Computed values

Calculations on the reaction SiCl3* → SiCl2* + Cl* on Si-terminated TiSi(210) (axes b < c < a) with optB88-vdW//rev-vdW-DF2 (remark: the same calculation in rev-vdW-DF2 missed its lab check) yield a reaction barrier measured from the adsorbed reactant of 0.10 eV.
Calculations on breakdown of CCO already adsorbed on ruthenium (10-11) into CO* and adsorbed C with optB88-vdW//rev-vdW-DF2 (remark: the same calculation in rev-vdW-DF2 missed its lab check) yield a reaction barrier measured from the adsorbed reactant of 0.61 eV.
Calculations on breakdown of CCHCH2CC already adsorbed on iridium (111) into CCH2CHC* and adsorbed C with rev-vdW-DF2 (remark: this method missed its lab check) yield a reaction barrier measured from the adsorbed reactant of 1.22 eV.
Calculations on CH3CH2CH* → CH3CH2C* + H* on Co/Si-terminated CoSi(100) with optB88-vdW//rev-vdW-DF2 (remark: the same calculation in rev-vdW-DF2 missed its lab check) yield a reaction barrier measured from the adsorbed reactant of 0.68 eV.